Computed values

In3Sn2Te6 (R-3m) by r2SCAN+rVV10 → ΔEf -0.35 eV atom⁻¹